When the Sc$_5$ZrN$_4$(100) surface (space group C2/m) is calculated with the study of adsorption in HSE06+D4 (starting from r2SCAN's structures), the O adsorption energy (HSE06+D4) is -4.06 eV.

When the (110) surface of In4AsP3 (space group I-42m) is calculated with the study of adsorption in HSE06+D4 (starting from r2SCAN+rVV10's structures), the O adsorption energy (HSE06+D4) is -0.18 eV, the S adsorption energy (HSE06+D4) is -1.27 eV and the E$_{ads}$(O) − E$_{ads}$(S) (HSE06+D4) is 1.093 eV.

We ran the study of adsorption in HSE06+D4 (starting from r2SCAN's structures) on the (112) surface of LaAg2Al2 (space group P4/nmm) and found that its O adsorption energy (HSE06+D4) is -2.27 eV.

When the AgMg$_2$AlTe$_4$(102) surface (space group I-42m) is calculated with the study of adsorption in HSE06+D4 (starting from r2SCAN+rVV10's structures), the O adsorption energy (HSE06+D4) is 0.72 eV, the S adsorption energy (HSE06+D4) is -0.07 eV and the E$_{ads}$(O) − E$_{ads}$(S) (HSE06+D4) is 0.793 eV.

When the AgIn$_3$As$_2$Te$_2$(100) surface (space group P-4m2) is calculated with the study of adsorption in HSE06+D4 (starting from r2SCAN+rVV10's structures) (remark: on one of two sides that nearly tie), the O adsorption energy (HSE06+D4) is 1.37 eV, the S adsorption energy (HSE06+D4) is 0.04 eV and the E$_{ads}$(O) − E$_{ads}$(S) (HSE06+D4) is 1.337 eV.

We ran the study of adsorption in HSE06+D4 (starting from r2SCAN's structures) on the (001) surface of SmNbSi (space group P4/nmm) (slab: large) and found that its O adsorption energy (HSE06+D4) is -1.589 eV.

When the (11-21) surface of LaNi2Rh3 (space group P6/mmm) is calculated with the study of adsorption in HSE06+D4 (starting from r2SCAN's structures), the O adsorption energy (HSE06+D4) is -0.74 eV, the N adsorption energy (HSE06+D4) is -0.98 eV and the E$_{ads}$(N) − E$_{ads}$(O) (HSE06+D4) is -0.24 eV.

We ran the study of adsorption in HSE06+D4 (starting from r2SCAN's structures) on the pentatungsten trisilicide(101) surface (space group I4/mcm) and found that its O adsorption energy (HSE06+D4) is -1.34 eV.

When the Hf$_3$Co$_2$Zn$_3$(10-10) surface (space group P-62m) is calculated with the study of adsorption in HSE06+D4 (starting from r2SCAN's structures), the O adsorption energy (HSE06+D4) is -3.13 eV.

We ran the study of adsorption in HSE06+D4 (starting from r2SCAN's structures) on the ZnNiGe$_2$O$_6$(010) surface (space group C2/c) (slab: large) and found that its O adsorption energy (HSE06+D4) is 4.21 eV.

We ran the study of adsorption in HSE06+D4 (starting from r2SCAN+rVV10's structures) on the ordered Mg$_{0.2}$Zn$_{0.8}$Te(11-20) surface (space group P3m1) and found that its O adsorption energy (HSE06+D4) is 0.94 eV, its S adsorption energy (HSE06+D4) is 0.27 eV and its E$_{ads}$(O) − E$_{ads}$(S) (HSE06+D4) is 0.669 eV.

When the MgSiAsP(102) surface (space group I2$_1$2$_1$2$_1$) is calculated with the study of adsorption in HSE06+D4 (starting from r2SCAN's structures), the O adsorption energy (HSE06+D4) is -0.05 eV, the S adsorption energy (HSE06+D4) is -0.68 eV and the E$_{ads}$(O) − E$_{ads}$(S) (HSE06+D4) is 0.63 eV.

When the (112) surface of Nb2Si (space group I4/mcm) is calculated with the study of adsorption in HSE06+D4 (starting from r2SCAN's structures), the O adsorption energy (HSE06+D4) is -2.32 eV.

We ran the study of adsorption in HSE06+D4 (starting from r2SCAN+rVV10's structures) on the ScInTe$_3$(11-20) surface (space group R3m) and found that its O adsorption energy (HSE06+D4) is 0.12 eV, its S adsorption energy (HSE06+D4) is -0.72 eV and its E$_{ads}$(O) − E$_{ads}$(S) (HSE06+D4) is 0.843 eV.

We ran the study of adsorption in HSE06+D4 (starting from r2SCAN's structures) on the Zr$_2$B(0001) surface (space group P-6m2) and found that its O adsorption energy (HSE06+D4) is -3.60 eV.

We ran the study of adsorption in HSE06+D4 (starting from r2SCAN's structures) on the calcium tetraboride(101) surface (space group Pnma) and found that its O adsorption energy (HSE06+D4) is -2.59 eV, its S adsorption energy (HSE06+D4) is -3.38 eV and its E$_{ads}$(O) − E$_{ads}$(S) (HSE06+D4) is 0.789 eV.